Simulation summary

- monoclinic HfO₂, complex of Hf-site Sn and Hf-site Si, charge -1, spin 1/2, about C1 symmetry, nucleus: O with 2 Hf at 2.01 to 2.11 Å and 1 Sn at 2.07 Å, 2.07 Å from the atom with the most spin: DD-PBE0 on HSE06 geometries (remark: this charge is never the stable one) ¹⁷O hyperfine coupling (Axx + Ayy + Azz)/3 -54.0 MHz, A_dip(¹⁷O) (A∥ = A_iso + 2A_dip) -9.95 MHz, oxygen-17 quadrupole coupling constant (QCC) -2.10 MHz, N↑ − N↓ in the atom's Voronoi cell 0.062 electrons